Computed values

Task: estimate the r2SCAN result for the recoil ejection of N from the surface of initially clean Mo(100) with 10.1 N atoms added per nm² (topmost N, bonded to 5 Mo atoms of the slab, initial velocity along the outward normal, 0.79 nm² supercell, T = 0 K).
Answer: mean length of its N-Mo bonds to the surface before the kick 2.21 angstrom, initial Bader charge of the N recoil atom -1.32 e and pre-recoil average Bader net charge of the molybdenum atoms bonded to it 0.85 e